Computed values

At the B2GP-PLYP-D3(BJ)//ωB97X-D3(BJ) level, the gas-phase dissociative electron attachment e⁻ + Hf(NH2)(NMe2)3 → Hf(NH2)(NMe2)2⁻ + NMe2 (remark: not checked against measurements) shows a thermochemical threshold E_th(0 K) of 3.90 eV.
According to rev-vdW-DF2, substitutional Cl at a site 1.9 Å below the Pd(100) surface (remark: metastable, as the impurity lies over 1 eV lower away from the site) has a Cl height above the topmost atoms of the clean surface of -2.25 Å, a displacement Δr of Cl from its nominal lattice site of 0.32 Å, a Cl–Pd nearest-neighbour distance of 2.58 Å, a Bader charge on Cl of -0.31 e and a maximum host-atom displacement of 0.07 Å.